First-principles data

[TASK] MgWRh2 intermetallic in P4/mmm, biaxial ε∥ = +3%, (100) plane: density of states within about 0.2 eV of the Fermi level = 0.601 states/eV per atom
[revTPSS] NiO6SeSr in P312, at a pressure of 2 GPa: volume = 12.3 Å³/atom